Simulation summary

With r²SCAN, we obtain for indium monoselenide (InSe) (space group I4/mmm) a nearest neighbours (In–Se) of 2.65 Å. With r²SCAN, we obtain for Zr(AsO4)F (space group C2/m) a nearest neighbours (As–O) of 1.65 Å, a nearest neighbours (Zr–O) of 2.06 Å and a nearest neighbours (Zr–F) of 2.09 Å. Calculations on DyNaNiO6W (space group P2_1) with r2SCAN+U yield a nearest neighbours (W–O) of 1.81 Å, a nearest neighbours (Ni–O) of 2.05 Å, a nearest neighbours (Dy–O) of 2.25 Å and a nearest neighbours (Na–O) of 2.29 Å. Calculations on CaSn4Te5 (space group I4/mmm) with r2SCAN+rVV10 yield a nearest neighbours (Sn–Te) of 3.16 Å and a nearest neighbours (Ca–Te) of 3.17 Å. Calculations on NaInS2 (space group R-3m) with r²SCAN yield a nearest neighbours (In–S) of 2.65 Å and a nearest neighbours (Na–S) of 2.88 Å. With r²SCAN, we obtain for Sr2CuGe2O7 (space group P-421m) a nearest neighbours (Ge–O) of 1.72 Å, a nearest neighbours (Cu–O) of 1.92 Å and a nearest neighbours (Sr–O) of 2.60 Å. Calculations on MnO5Se (space group C2/c) with r2SCAN+U yield a nearest neighbours (Se–O) of 1.65 Å and a nearest neighbours (Mn–O) of 1.79 Å. Calculations on NpSe (space group Fm-3m) with r2SCAN+rVV10 yield a nearest neighbours (Np–Se) of 2.94 Å. With r²SCAN, we obtain for La3O7Ta (space group Cmmm) a nearest neighbours (Ta–O) of 1.98 Å and a nearest neighbours (La–O) of 2.34 Å. Calculations on double perovskite La2NaO6Os with r²SCAN yield a nearest neighbours (Os–O) of 1.97 Å, a nearest neighbours (Na–O) of 2.27 Å and a nearest neighbours (La–O) of 2.39 Å. With r2SCAN+rVV10, we obtain for (H3O)Cl·2H2O (space group Cc) a nearest neighbours (O–H) of 0.98 Å and a nearest neighbours (H–Cl) of 2.00 Å. With r²SCAN, we obtain for silver aluminum disulfide (AgAlS2) (space group Pna2_1) a nearest neighbours (Al–S) of 2.25 Å and a nearest neighbours (Ag–S) of 2.54 Å. With r²SCAN, we obtain for lithium zinc germanate (Li2ZnGeO4) (space group Pc) a nearest neighbours (Ge–O) of 1.76 Å, a nearest neighbours (Li–O) of 1.94 Å and a nearest neighbours (Zn–O) of 1.95 Å. Calculations on Hf3TiO8 (space group I-42m) with r²SCAN yield a nearest neighbours (Ti–O) of 1.85 Å and a nearest neighbours (Hf–O) of 2.04 Å. With r2SCAN+U, we obtain for CoCrFeO4 (space group Imma) a nearest neighbours (Fe–O) of 1.88 Å, a nearest neighbours (Cr–O) of 1.98 Å and a nearest neighbours (Co–O) of 2.06 Å. Calculations on AlFeLa3S7 (space group P6_3) with r²SCAN yield a nearest neighbours (Al–S) of 2.22 Å, a nearest neighbours (Fe–S) of 2.52 Å and a nearest neighbours (La–S) of 2.88 Å. Calculations on Cu3V4S8 (space group Cm) with r²SCAN yield a nearest neighbours (Cu–S) of 2.20 Å and a nearest neighbours (V–S) of 2.32 Å. Calculations on CuCoP2O7 (space group P1) with r2SCAN+U yield a nearest neighbours (P–O) of 1.51 Å, a nearest neighbours (Cu–O) of 1.91 Å and a nearest neighbours (Co–O) of 1.96 Å. With r²SCAN, we obtain for NASICON-type silver titanium phosphate a nearest neighbours (P–O) of 1.53 Å, a nearest neighbours (Ti–O) of 1.91 Å and a nearest neighbours (Ag–O) of 2.52 Å. With r²SCAN, we obtain for α-hafnium oxide phosphate a nearest neighbours (P–O) of 1.51 Å and a nearest neighbours (Hf–O) of 2.00 Å. Calculations on cesium aluminum molybdate (CsAlMo2O8) (space group P-3m1) with r²SCAN yield a nearest neighbours (Mo–O) of 1.72 Å, a nearest neighbours (Al–O) of 1.89 Å and a nearest neighbours (Cs–O) of 3.29 Å. With r²SCAN, we obtain for 4H-barium rhodate (space group P6_3/mmc) a nearest neighbours (Rh–O) of 1.99 Å and a nearest neighbours (Ba–O) of 2.87 Å. With r2SCAN+U, we obtain for F6MoNaRb2 (space group Fm-3m) a nearest neighbours (Mo–F) of 2.06 Å, a nearest neighbours (Na–F) of 2.25 Å and a nearest neighbours (Rb–F) of 3.05 Å. With r2SCAN+rVV10, we obtain for AsBaPt (space group P2_13) a nearest neighbours (Pt–As) of 2.44 Å and a nearest neighbours (Ba–As) of 3.31 Å. Calculations on Bi2Sb2Te3 (space group R-3m) with r2SCAN+rVV10 yield a nearest neighbours (Bi–Bi) of 3.03 Å and a nearest neighbours (Sb–Te) of 3.03 Å. With r²SCAN, we obtain for AsLa2O2SbZn2 (space group P4mm) a nearest neighbours (La–O) of 2.39 Å, a nearest neighbours (Zn–As) of 2.58 Å and a nearest neighbours (Zn–Sb) of 2.70 Å. Calculations on SrCaAs2 (space group P-62m) with r2SCAN+rVV10 yield a nearest neighbours (As–As) of 2.50 Å, a nearest neighbours (Ca–As) of 3.02 Å and a nearest neighbours (Sr–As) of 3.12 Å. Calculations on B2ClO4Pr (space group P-1) with r²SCAN yield a nearest neighbours (B–O) of 1.32 Å, a nearest neighbours (Pr–O) of 2.40 Å and a nearest neighbours (B–Cl) of 2.84 Å. Calculations on ordered CdSnAs0.5P1.5 (space group C2) with r2SCAN+rVV10 yield a nearest neighbours (Sn–P) of 2.52 Å, a nearest neighbours (Cd–P) of 2.56 Å and a nearest neighbours (Sn–As) of 2.60 Å. With r²SCAN, we obtain for calcium ferrite-type CaAl2O4 (space group Pnma) a nearest neighbours (Al–O) of 1.89 Å and a nearest neighbours (Ca–O) of 2.31 Å. With r²SCAN, we obtain for AgF4In (space group P2_1/c) a nearest neighbours (In–F) of 2.03 Å and a nearest neighbours (Ag–F) of 2.31 Å. With r²SCAN, we obtain for Ac3Au2 (space group Pnma) a nearest neighbours (Ac–Au) of 3.26 Å.